Calculations on a 2D sheet of molybdenum diselenide with GGA-PBEsol yield a mean in-plane stiffness (2D Young's modulus) of 115.1 N/m.

With GGA-PBEsol, we obtain for TaZrSi2 (R-3m) a lowest Γ-point phonon frequency excluding acoustic modes (imaginary reported as negative) of 144.3 cm^-1.

With GGA-PBE, we obtain for Ca2SnZrO6 (Fm-3m) (at 5 GPa) a calculated direct band gap of 4.075 eV.

With DFT-LDA, we obtain for GaSi2 (P-3m1) (on the lattice of GaAl2) (remark: doubtful) a mean Fermi velocity ⟨vF⟩ of 11.67 10⁵ m/s.